bare α-quartz SiO2(0001), closed by siloxane bridges, band of the skeletal bend at N bonded to two C and Hf (mixed with the skeletal bend at Hf bonded to three N and O; 3 modes per cell) at the reacting site after the step Hf(NEtMe)4 → Hf(NEtMe)3* + NEtMe*, 1.4 nm² cell
functional: r²SCAN+rVV10
remark: not checked against measurements; the product may have lower forms
infrared intensity I⊥ (per cell, field perpendicular to the surface plane): 12 km/mol

Si(001)-2×1 with adsorbed H on all spectator sites, band of the rock of GeH3 bonded to Ge (2 modes per cell) at the reacting site after the step GeH4(g) → GeH3* + H* (at the two atoms of one dimer (bare Si and bare Ge)), slab model with a cell area of 2.4 nm²
functional: PBEsol
remark: not checked against measurements; the product may have lower forms; rough, from few k-points
per-cell infrared absorption intensity summed over x and y in the surface plane: 4.5 km/mol